Calculated properties

We ran scalar-relativistic Hartree-Fock on the isolated neutral Fe–Lu diatomic system (lowest electronic state found, relative to the separate atoms) (remark: not checked against measurements) and found that its E_int at R = 0.3 Å is 10124.7 eV, its E_int at R = 0.35 Å is 6713.2 eV, its E_int at R = 0.4 Å is 4529.8 eV, its E_int at R = 0.45 Å is 3132.7 eV, its E_int at R = 0.5 Å is 2227.6 eV and its E_int at R = 0.6 Å is 1195.2 eV.
When the gas-phase reaction CHICO → CHI + CO is calculated with a collision-limit estimate on PBE0-D3(BJ) with Lindemann falloff (remark: not checked against measurements; a ground state's spin is unsure), the log k upper limit (base 10, k in s⁻¹) at 300 °C and 100 Pa N₂ is -14.2.
When the reaction N-H* + Hf(MeCp)2Me(OMe) → N-Hf(MeCp)2Me* + MeOH (Hf(MeCp)2Me(OMe) = methoxo(methyl)bis(methylcyclopentadienyl)hafnium) at a full inhibitor layer of butanal (bound by butanal → C4H8O*; 0.9 per nm²) on amorphous Si3N4 with 4.3 NH2 and 4.3 NH per nm² (1.16 nm² cell, gas at 10 Pa) is calculated with transition-state theory on HSE06-D3(BJ)//r²SCAN+rVV10 (remark: not checked against measurements; its edge-sharing tetrahedra may be unusually reactive; one patch of a glass that a learned potential made; the slab has a lower form; with estimated vibrations), the log k (base 10, k in s⁻¹) for the surface reaction from the adsorbed state at 250 °C is 0.1.
When TaCl5 adsorbed on Si0.5Ge0.5(100), with OH on each dimer's Si and H on its Ge, on alternate sides of the row (coverage 0.82 per nm², intact) is calculated with r²SCAN+rVV10 (remark: one random arrangement of the alloy), the net Bader charge of the adsorbate is -0.11 e and the vacuum level shift ΔE_vac due to adsorption is 0.63 eV.
We ran optB88-vdW//rev-vdW-DF2 on SiF surface species on a Mo₅Si₃(110) slab with silicon termination (remark: the same calculation in rev-vdW-DF2 missed its lab check) and found that its formation energy (gas-phase references: HF, SiH₄, H₂) is -1.63 eV.
We ran LAK on r²SCAN geometries on an In atom (neighbours O at 2.05, 2.07, 2.14, 2.15 and 2.27 Å; nearest metal Ga at 3.04 Å; 5.32 Å from the defect) at an O vacancy (charge +1; the missing O was bonded to 2 In and 1 Ga; nearest metals In at 1.9 Å, In at 2.0 Å, Ga at 2.6 Å, Ga at 2.7 Å and In at 3.5 Å) in amorphous InGaZnO₄ (remark: not checked against measurements; a learned potential made the glass; the isotropic part lacks core polarization) and found that its isotropic hyperfine parameter a for In-115 is 93.0 MHz, its ¹¹⁵In hyperfine interaction along the principal axis of weakest coupling is 89.0 MHz, its intermediate-magnitude principal value of the ¹¹⁵In hyperfine tensor is 89.0 MHz and its principal ¹¹⁵In hyperfine coupling constant of greatest magnitude is 101 MHz.
When (Zn, Ta) co-doped SrTiO₃ perovskite (1 Zn and 2 Ta on Ti sites per 4 f.u.) (lowest arrangement found, stress-free, space group P-1, pseudocubic axes a ≤ b ≤ c) is calculated with DFT-LDA (remark: not checked against measurements), the unit cell parameter a is 3.924 Å, the b is 3.925 Å, the length of lattice vector c is 3.934 Å, the cell volume per formula unit is 60.59 Å³, the average inter-octahedral bond angle at the shared anions is 162.9 ° and the largest departure of a unit-cell angle from 90° is 0.2 °.
We ran LAK + Boltzmann transport with a constant mean free path on tetragonal HfSeSi (P4/nmm) (r2SCAN structure) (remark: the same calculation in r2SCAN missed its lab check; so anisotropic that a polycrystal's value can lie far from the mean) and found that its apparent carrier conc. n_Hall at 295 K (from magnitude of avg. RH) is 0.372 ×10²² cm⁻³ and its Hall mobility at 295 K divided by the mean free path in nm is 5.35 cm2/V·s.
We ran r²SCAN with semicore states on an O atom (bonded to 2 In, 1 Ga and 1 Zn at 1.90 to 2.37 Å) in amorphous multicomponent oxide with In, Ga and Zn cations in a mole ratio of 2:1:2 (defect-free, quenched sample 4) (remark: such values missed their lab check; a learned potential made the glass) and found that its ¹⁷O NMR quadrupolar coupling parameter C_Q is -2.76 MHz.
We ran detailed balance with unit sticking on r²SCAN+rVV10//rev-vdW-DF2 on C2H4 adsorbed on Rh(211) (remark: the same calculation in rev-vdW-DF2 missed its lab check on binding energies; the slab's lower magnetic state isn't used) and found that its common logarithm of the desorption rate coefficient k_des in s⁻¹ at 200 °C is -3.2, its common logarithm of the desorption rate coefficient k_des in s⁻¹ at 300 °C is 0.2 and its common logarithm of the desorption rate coefficient k_des in s⁻¹ at 400 °C is 2.5.
We ran r²SCAN+rVV10//rev-vdW-DF2 on CCHCHCHC* → CHCHC* + CHC* on Si-terminated NiSi₂(111) (remark: the same calculation in rev-vdW-DF2 missed its lab check; the surface itself rearranges) and found that its ETS − EIS, with the adsorbed reactant as initial state is 1.20 eV.
We ran r²SCAN-D4//ωB97X-D3(BJ) on F⁻ production by DEA to gas-phase TaOF with TaO as the neutral fragment (remark: not checked against measurements) and found that its thermochemical onset at 0 K is 2.87 eV.
When the gas-phase dissociative ionization e⁻ + RuF5 → RuF4 + F⁺ + 2 e⁻ is calculated with B2GP-PLYP-D3(BJ)//ωB97X-D3(BJ) (remark: not checked against measurements), the thermochemical onset at 0 K is 19.96 eV.
When a C atom (bonded to 3 C and Ru; one of 3 alike) of intact adsorbed (2,4-dimethylpentadienyl)(ethylcyclopentadienyl)ruthenium on SiO₂ (amorphous, dried, strained and exposed Si, free OH: 1.4/nm²) (coverage 0.69 per nm²) is calculated with r²SCAN on r²SCAN+rVV10 geometries (remark: one small patch, and a learned potential made the glass; the surface is metastable, as it has a lower form), the Bader charge on C in the ground state is -0.07 e, the Bader charge of C with the core hole (hole charge included) is -1.19 e, the increase in the adsorbate's Bader electron population with the core hole (an overestimate of the charge transfer) is 0.10 and the highest minus lowest initial-state C 1s core-level shift (CLS) among like atoms is 0.31 eV.
We ran ωB97M-V//ωB97X-D3(BJ) on gaseous Mo(CO)5(PF3) (name: pentacarbonyl(trifluorophosphine)molybdenum) and found that its Mo 4d character of the orbital vacated on vertical ionization is 66 %, its O 2p character of the orbital vacated on vertical ionization is 20 %, its C 2p character of the orbital vacated on vertical ionization is 12 % and its RMS radius of the orbital vacated by vertical ionization is 1.9 Å.
When the migration of a substitutional Ag impurity atom into a neighboring V_Au in cubic Au (Fm3̄m) (2.92 Å jump with fractional vector 0, 0.5, 0.5) is calculated with LAK + a wind-force scattering model (remark: the same calculation in r2SCAN missed its lab check; the calculated sign isn't robust), the wind effective valence times resistivity, K, with the current parallel to the atomic jump (negative sign for a wind force along the electron flow) is -12 μΩ·cm.
We ran HISS on an O vacancy holding two H in amorphous In-Ga-Zn oxide (In:Ga:Zn = 1:1:4) (mean over sites, Fermi level at the conduction band minimum, against ½O2 and ½H2) (remark: a learned potential made the glass; not checked against measurements) and found that its ΔEf (charge +2) is 3.73 eV and its ΔEf (charge 0) is 3.82 eV.
We ran r²SCAN+rVV10 on a free-standing α-Al₂O₃(101̄0) slab (corundum, R3̄c) with 8 cation layers (indexed on a 4.8 × 4.8 × 13.0 Å cell, bare) (remark: not checked against measurements) and found that its surface stress f along the 4.75 Å cell axis (f > 0 for tension) is 2.79 N/m, its surface stress perpendicular to the 4.75 Å cell edge (tensile positive) is 4.66 N/m and its absolute shear surface stress along the 4.75 Å lattice vector is 0.00 N/m.
When the Si–C bond-breaking reaction between H2O and the organosilicate low-k model compound SiF₃-CH₃ in the aqueous phase (2 further explicit waters, in pure water, associative path) is calculated with DLPNO-CCSD(T)/CBS//B3LYP-D4 plus ωB97M-V/SMD solvation (remark: this method missed its lab check), the Gibbs free energy of the reactant complex relative to the separated reactants at 25 °C is 27.6 kJ mol⁻¹, the Gibbs energy of activation Δ‡G for TS1 measured from the isolated reactants (formation of the Si-O bond, 25 °C) is 33.9 kJ mol⁻¹, the ΔG of the first intermediate (adduct) vs. separated reactants at 25 °C is 31.9 kJ mol⁻¹, the free energy of the hydrogen-transfer transition state TS2 with respect to the isolated reactants at 25 °C is 58.9 kJ mol⁻¹, the G_rel of intermediate 2 (adduct, 25 °C, reference: reactants at infinite separation) is 58.3 kJ mol⁻¹ and the Gibbs energy of the third transition state relative to the separated reactants (Si-C breaks and 2 H transfers, 25 °C) is 173.1 kJ/mol.
When N-decorated O vacancy near the interface of amorphous SiO₂ on amorphous InGaZnO₄ (3.3 Å into the amorphous InGaZnO4 from interface 1) is calculated with HSE06 hybrid DFT (remark: one site in one model; a metastable level; includes a wider rearrangement of the stack; its depth differs with its charge; this method missed its lab check), the thermodynamic transition level ε(+2/+1) relative to the valence band maximum of amorphous InGaZnO₄ is 1.24 eV.
When an isolated pair of neutral H and K atoms (lowest electronic state found, classical scattering by the repulsive part of the potential, K striking H at rest, by laboratory energy) is calculated with scalar-relativistic r²SCAN (remark: not checked against measurements), the nuclear stopping cross section at 3979 eV is 162 eV Å², the nuclear stopping cross section at 11936 eV is 201 eV Å², the nuclear stopping cross section at 39788 eV is 189 eV Å² and the nuclear stopping cross section at 119364 eV is 147 eV Å².
We ran r2SCAN meta-GGA on an In atom (neighbours O at 2.11, 2.12, 2.16, 2.16 and 2.21 Å; nearest metal Zn at 3.12 Å; 3.65 Å from the defect) at an O vacancy holding one H (charge 0; as H on metal; the missing O was bonded to 3 In and 1 Ga; nearest metals Ga at 2.2 Å, In at 2.4 Å, In at 2.5 Å, In at 2.6 Å and Zn at 3.1 Å) in amorphous multicomponent oxide with In, Ga and Zn cations in a mole ratio of 1:2:1 (remark: a learned potential made the glass; it may ionize in a larger cell; this form is never the stable one in HSE06) and found that its s-like net spin within the atom's PAW radius is 0.003 electrons, its p-orbital spin population in the atom's PAW sphere is 0.000 electrons and its nd↑ − nd↓ in the atom's PAW sphere is 0.000 electrons.
When Ti(Si) in sinoite (N₂OSi₂) is calculated with DD-RSH-CAM (remark: this method missed its lab check on levels), the ZPL (h⁺ capture at q = -1) is 5.01 eV, the Franck–Condon relaxation energy on hole trapping by the -1 charge state is 1.07 eV, the average phonon energy for hole capture in charge state -1 is 108 meV, the lower bound to the Huang-Rhys S factor for hole capture at a centre in charge state -1 is 10.0, the classical barrier for nonradiative hole capture in charge state -1 is 3.61 eV and the luminescence band maximum for radiative capture of a hole by the defect with charge -1 is 3.94 eV.
When an O atom (bonded to 3 Ga; 1.76 Å from the defect) at interstitial H (charge -1; as a hydroxyl; nearest metals Ga at 2.5 Å, In at 2.6 Å, Ga at 2.7 Å, In at 2.7 Å and In at 3.5 Å) in amorphous InGaO_x (In/Ga = 1/2) is calculated with r2SCAN meta-GGA (remark: such values missed their lab check; a learned potential made the glass; metals trap two of the electrons, and in HSE06 such forms are almost never as stable as charge +1; includes a lasting rearrangement of the glass), the ¹⁷O NMR quadrupolar coupling parameter C_Q is -3.92 MHz and the quadrupolar asymmetry is 0.69.